Computed values

According to ωB97X-D3(BJ), gaseous Co(SiH3)(CO)2 (name: dicarbonyl(silyl)cobalt) (remark: a ground state's spin is unsure) has a lowest Hirshfeld spin population on one carbonyl ligand of -0.02 and a highest Hirshfeld spin population on one carbonyl ligand of 0.01.

At the ωB97X-D3(BJ) level, gaseous Co(CO)2(NO)(CNMe)⁻ (doublet, anion of: dicarbonyl(methyl isocyanide)(nitrosyl)cobalt) shows a lowest Hirshfeld spin population on one carbonyl ligand of 0.07, a highest Hirshfeld spin population on one carbonyl ligand of 0.15, a Hirshfeld spin population on the nitrosyl ligand of 1.40 and a Hirshfeld spin population on the methyl isocyanide ligand of 0.04.

At the ωB97X-D3(BJ) level, gaseous RhI(CO)3⁻ (doublet, anion of: tricarbonyliodorhodium) shows a lowest Hirshfeld spin population on one carbonyl ligand of 0.13 and a highest Hirshfeld spin population on one carbonyl ligand of 0.19.

At the ωB97X-D3(BJ) level, gaseous Ru(cod)(CO)2⁻ (doublet, anion of: dicarbonyl(1,5-cyclooctadiene)ruthenium) shows a lowest Hirshfeld spin population on one carbonyl ligand of 0.16 and a highest Hirshfeld spin population on one carbonyl ligand of 0.28.

At the ωB97X-D3(BJ) level, gaseous RhCl(CO)3⁻ (doublet, anion of: tricarbonylchlororhodium) shows a lowest Hirshfeld spin population on one carbonyl ligand of 0.13 and a highest Hirshfeld spin population on one carbonyl ligand of 0.21.

According to ωB97X-D3(BJ), gaseous Fe(chd)(CO)2⁻ (doublet, anion of: dicarbonyl(1,3-cyclohexadiene)iron) has a lowest Hirshfeld spin population on one carbonyl ligand of -0.06 and a highest Hirshfeld spin population on one carbonyl ligand of -0.05.

According to ωB97X-D3(BJ), gaseous W(C2H4)(CO)5⁺ (doublet, cation of: pentacarbonyl(ethylene)tungsten) has a lowest Hirshfeld spin population on one carbonyl ligand of 0.00 and a highest Hirshfeld spin population on one carbonyl ligand of 0.13.

According to ωB97X-D3(BJ), gaseous Mo(cod)(CO)3⁻ (doublet, anion of: tricarbonyl(1,5-cyclooctadiene)molybdenum) has a lowest Hirshfeld spin population on one carbonyl ligand of -0.03 and a highest Hirshfeld spin population on one carbonyl ligand of 0.19.